Simulation summary

crystal; space group; method; energy of formation [eV per atom]
MgRhCuSn; F-43m; r²SCAN+rVV10; -0.33